Simulation summary

| Crystal | Space group | Theory | Lattice constant a [Å] | Lattice constant b [Å] | Lattice constant c [Å] |
|---|---|---|---|---|---|
| TaW2Si6 | C2/m | r2SCAN | 8.542 | 3.221 | 9.707 |